First-principles data

Q: What does DFT (r2SCAN) give for CsRbMg4Hg4As6 [Fmmm] (remark: doubtful)?
A: The directionally averaged hole effective mass (harmonic mean) is 0.176 m0.

Q: What does MS-PBEl give for a 2D form of Te2As2S [R-3m, No. 166] (1-layer slab)?
A: The directionally averaged hole effective mass (harmonic mean) is 0.216 m0.

Q: What does rev-vdW-DF2 give for Mo4S6TeSe [P1, No. 1]?
A: The directionally averaged hole effective mass (harmonic mean) is 0.905 m0 and the ΔH_mix relative to Mo2S3Te (Cm) and Mo2S3Se (Cm) is 0.463 meV/atom.

Task: estimate the mBEEF result for ZnGa4As4S [R3m, No. 160].
Answer: directionally averaged hole effective mass (harmonic mean) 0.158 m0